{"formula": "Ag2Mn(BO3)2", "sg": "R-3", "xc": "r2SCAN+U", "calculated direct gap E_g^dir [eV]": 1.60}
{"formula": "distrontium divanadate (Sr2V2O7)", "sg": "P-1", "xc": "DFT (r2SCAN)", "mean Bader effective charge Q_B of Sr [e]": 1.68, "mean Bader effective charge Q_B of V [e]": 2.27, "mean Bader effective charge Q_B of O [e]": -1.13}